{"formula": "orthorhombic BeB2C2", "sg": "Pmmn", "case": "pair: B C", "xc": "PET-MAD scaled to r2SCAN, in a cluster expansion on structures that the potential relaxed and DFT didn't", "antisite defect fraction x_AS(1000 K) from a DFT-scaled MLFF cluster expansion [%]": 0.0, "chemical ordering energy from a cluster expansion fitted to a machine-learning potential and rescaled to DFT [meV atom⁻¹]": 319}
{"formula": "rhombohedral Ba2BiNbO6", "sg": "R-3", "xc": "r2SCAN, of the electrons alone, at long wavelengths", "refractive index": 2.340, "optical birefringence": 0.019}
{"formula": "cubic Cs2SiCl6", "sg": "Fm-3m", "xc": "r2SCAN+rVV10", "total magnetic moment per atom [μB/atom]": 0.00}
{"formula": "hexagonal ScAuAl", "sg": "P-62c", "xc": "r²SCAN", "cell volume per atom [Å³/atom]": 18.4}
{"formula": "orthorhombic VPd2", "sg": "Immm", "xc": "r²SCAN", "D_calc [g cm⁻³]": 10.12, "formation energy ΔE_cp relative to the most competing phases [meV atom⁻¹]": -48, "crystal binding energy relative to isolated atoms [eV atom⁻¹]": 4.60, "electronic DOS g(E_F) [per eV per atom]": 0.63}
{"formula": "monoclinic Na3H(OH)2", "sg": "Cm", "xc": "r²SCAN", "formation energy ΔE_cp relative to the most competing phases [meV atom⁻¹]": 27}
{"formula": "triclinic BaMgAs2O7", "sg": "P-1", "xc": "HSE", "calculated minimum direct band gap [eV]": 5.39}
{"formula": "tetragonal KMgP", "sg": "P4/nmm", "xc": "r²SCAN", "cell volume per atom [Å³/atom]": 25.0}
{"formula": "Zr5Ag4", "sg": "I4/mmm", "xc": "r²SCAN", "total magnetic moment per atom [μB/atom]": 0.00}
{"formula": "tetragonal LuRh2As2", "sg": "I4/mmm", "xc": "r²SCAN", "D_calc [g cm⁻³]": 10.27, "formation energy ΔE_cp relative to the most competing phases [meV atom⁻¹]": 199, "crystal binding energy relative to isolated atoms [eV atom⁻¹]": 4.98, "electronic DOS g(E_F) [per eV per atom]": 0.43}
{"formula": "cubic Zr3Sn", "sg": "Pm-3m", "xc": "r²SCAN", "formation energy per atom [eV atom⁻¹]": -0.39}
{"formula": "orthorhombic YbGaH", "sg": "Cmcm", "xc": "r²SCAN", "total magnetic moment per atom [μB/atom]": 0.00}
{"formula": "hexagonal BiTaS2", "sg": "P6_3/mmc", "xc": "r2SCAN+rVV10", "formation energy per atom [eV atom⁻¹]": -0.93}
{"formula": "tetragonal ZrTi4Tc3", "sg": "P4/mmm", "xc": "r²SCAN", "remark": "the magnetic order is undecided", "total magnetic moment per atom [μB/atom]": 0.28}
{"formula": "cubic Ac2CdSe4", "sg": "Fd-3m", "xc": "r2SCAN+rVV10", "frequency of the lowest Γ-point optical mode [cm^-1]": 15, "highest vibrational frequency [cm^-1]": 193}
{"formula": "CaGeTe2", "sg": "Pm", "xc": "HSE", "calculated minimum direct band gap [eV]": 1.38}